Calculated properties

Within PBEsol (partly with r2SCAN force constants) + T-matrix and Boltzmann transport, a vanadium atom occupying a tin lattice site in rutile SnO<sub>2</sub> (defects of charge +1 at 1×10²⁰ cm⁻³, no scattering by free electrons or holes, mean over crystal directions) (remark: the same calculation in r2SCAN missed its lab check on dopants that give free carriers; the change in the bonds probably reaches beyond the atoms calculated) is found to have a κ<sub>L</sub> (300 K, defect mass perturbation only) of 34.6 W m-1 K-1.

the reaction Ta(CH3O)5(g) + 2 SiH2Cl2(g) → TaSi2(s) + 5 CO(g) + 15/2 H2(g) + 4 HCl(g) was studied in rev-vdW-DF2 (remark: this method missed its lab check, putting depositions too far uphill), where its reaction energy without zero-point or thermal corrections equals 13.14 eV, its Gibbs free energy of reaction at 200 °C and 1 bar partial pressure of each gas equals 2.97 eV, its Gibbs free energy of reaction at 300 °C and 1 bar partial pressure of each gas equals 1.26 eV and its Gibbs free energy of reaction at 400 °C and 1 bar partial pressure of each gas equals -0.47 eV.

Within rev-vdW-DF2, Ti(NH<sub>2</sub>)F<sub>3</sub>* on N/Ti-terminated TiN(100) is found to have a net charge of the adsorbed species by Bader analysis of -0.78 e, an adsorption-induced work function change at a coverage of one adsorbate per 1.07 nm² of 0.33 eV and a harmonic ν<sub>max</sub> of the adsorbate of 3468 cm-1.

Within r2SCAN ΔSCF on r2SCAN+rVV10 geometries, a Cl atom (in ClMoO2; bonded to Mo) of the adsorbed product of the step MoO2Cl2 → MoO2Cl* + Cl* on clean AlN(10-10) (at a coverage of 1.08/nm²) (remark: its lab check passed, but had no case like this; the product may have lower forms) is found to have an E<sub>B</sub>(Cl 2p3/2) (adsorbate-free surface E<sub>vac</sub> = 0, calibrated to one experimental line) of 203.66 eV.

the gas-phase reaction SiF3(NHMe) → SiHF3 + HN=CH2 was studied in ωB97M(2)//PBE0-D3(BJ) (remark: not checked against measurements), where its ΔrH(298 K) equals 181.4 kJ mol⁻¹.

Within transition-state theory on r2SCAN+rVV10, the reaction O-H* + MoCl5 → O-MoCl4* + HCl at a full inhibitor layer of CF3COOH (bound by CF3COOH + OH* → C2O2F3* + H2O; 3.4 per nm²) on amorphous SiO<sub>2</sub> with 4.1 OH/nm² (1.45 nm² periodic slab, gas held at 10 Pa) (remark: not checked against measurements; a higher saddle may lie on the way; one patch of a glass that a learned potential made; the slab has a lower form; with estimated vibrations) is found to have a log10 of the site-normalized net reaction rate in s⁻¹ at 250 °C, with competing channels neglected of -17.6, a log10 of the site-normalized net reaction rate in s⁻¹ at 400 °C, with competing channels neglected of -13.8 and a log10 of the site-normalized net reaction rate in s⁻¹ at 550 °C, with competing channels neglected of -11.3.

The etch step (*Ge)2(*GeCl)GeCl + NH3(g) → (*Ge)2(*GeCl)Ge(NH2) + HCl(g) (NH3 replacing Cl) on Ge(100)-(2×1), with one Cl on each dimer atom (1.28 nm² cell) was studied in r2SCAN+rVV10 (remark: its k-points omit Γ, so the gap may be too wide), where its pre-reaction highest occupied energy level of the slab with respect to vacuum equals -6.41 eV, its vacuum-referenced lowest unoccupied eigenvalue of the slab prior to the step equals -5.10 eV, its highest occupied energy level of the slab relative to vacuum after the reaction step and removal of any gaseous product equals -6.15 eV and its position of the slab's lowest empty electronic level after the step and loss of any gaseous product (vacuum level set to zero) equals -4.81 eV.

C on Al's site in zinc-blende AlP (F-43m) (charge +1, no free-carrier scattering, 1e20 defects/cm³) was studied in r2SCAN + T-matrix and Boltzmann transport (remark: this method missed its lab check on dopants that give free carriers; the defect's scattering is probably a little low), where its loss of lattice thermal conductivity (LTC) at 300 K equals 39 % and its added lattice thermal resistivity Δ(1/κ<sub>L</sub>) at 300 K equals 6.1 m K/kW.

The reaction Zr(acac)2* + 2 F* → ZrF2(acac)2(g) at the added Zr atom (originally bonded to 6 F) on β-ZrF<sub>4</sub>(100) with one additional formula unit of ZrF<sub>4</sub> (1.54 nm² slab cell) was studied in RPBE//r2SCAN+rVV10 (remark: not checked against measurements), where its desorption energy of the etching product equals 0.11 eV.

Within rev-vdW-DF2, MoO(EtCp) adsorbed on Mo(110) is found to have a d(Mo–O) in the adsorbate of 2.07 angstrom.

Within scalar-relativistic MP2, a free pair of neutral antimony and platinum atoms (lowest potential curve found, separated-atom asymptote set to zero) (remark: not checked against measurements; lacks spin-orbit coupling, which matters here) is found to have a pair interaction energy at an interatomic distance of 2 Å of -1.664 eV and a pair interaction energy at an interatomic distance of 2.2 Å of -3.346 eV.

Within r2SCAN, a free-standing 2.95 nm thick (110) film of RuAl (Pm-3m) (14 atomic layers, with 7.9 O atoms/nm² adsorbed in an ordered layer on the top face, 300 K, current along [001], by projection on atomic spheres) (remark: magnetic here, unlike the bulk, perhaps spuriously; functionals differ widely on its moments) is found to have a proportion of the total ballistic conductance G<sub>bal</sub> in the oxygen adlayer of 0.4 %, a relative contribution of atomic layer 1 from the top (aluminum and ruthenium) to the ballistic conductance of 6.7 %, a relative contribution of atomic layer 2 from the top (aluminum and ruthenium) to the ballistic conductance of 6.9 %, a relative contribution of atomic layer 3 from the top (aluminum and ruthenium) to the ballistic conductance of 5.6 %, a relative contribution of atomic layer 4 from the top (aluminum and ruthenium) to the ballistic conductance of 7.5 % and a relative contribution of atomic layer 5 from the top (aluminum and ruthenium) to the ballistic conductance of 7.4 %.